Li3MoO4 (Pc) by derived from harmonic phonons (r2SCAN+U, with PBEsol+U's Born charges) → harmonic volumetric heat capacity at 298 K (r2SCAN+U) 3.40 MJ/(m³·K)
CoLi$_2$O$_2$F (P-3m1) by r2SCAN+U → harmonic volumetric heat capacity at 298 K (r2SCAN+U) 3.80 MJ/(m³·K)
layered lithium iron(III) oxide (R-3m) by derived from harmonic phonons (r2SCAN+U, with PBEsol+U's Born charges) → harmonic volumetric heat capacity at 298 K (r2SCAN+U) 3.52 MJ/(m³·K)
CrLi$_3$O$_2$F$_2$ (R-3m) by derived from harmonic phonons (r2SCAN+U, with PBEsol+U's Born charges) → harmonic volumetric heat capacity at 298 K (r2SCAN+U) 3.79 MJ/(m³·K)
Li4WO5 (I4) by r2SCAN+U → harmonic volumetric heat capacity at 298 K (r2SCAN+U) 3.45 MJ/(m³·K)